{"formula": "Li2Al2SiGe3O12", "sg": "P1", "case": "uniaxial strain ε = -0.8% along [100]", "xc": "PET-OMat-S (machine-learned potential)", "mean atomic volume [Å^3/atom]": 11}